DFT results

crystal	space group	method	net moment [μB/atom]
LaPd6In8Pb2	I4/mmm	DFT-r2SCAN	0.0
W2ReB2C2	P6_3mc	DFT-r2SCAN	0.0
Ba2PdWO6	I4/m	DFT-r2SCAN	0.0
Al3AsSe3	Cm	r2SCAN+rVV10	0.0
BaLaO(BO3)	P-6m2	DFT-r2SCAN	0.0
Li3Pt3BeB	P-6	DFT-r2SCAN	0.0
Sc2Te3	Fddd	r2SCAN+rVV10	0.0
Hf6Cu8Be15	Fm-3m	DFT-r2SCAN	0.0
Zn2Ga5Al	Pm	r2SCAN+rVV10	0.0
LiSrLuN2	P3m1	DFT-r2SCAN	0.0
VW8AlSi2	P4_2/mmc	DFT-r2SCAN	0.0
Ga6Ge2SiS3	I-42d	DFT-r2SCAN	0.0
Lu2IrPd	Fm-3m	DFT-PBEsol	0.0
TiMoP2	P-6m2	DFT-PBEsol	0.0
Rb2PdH2	Fdd2	DFT-r2SCAN	0.0
Ac3Ir	P-3m1	DFT-r2SCAN	0.0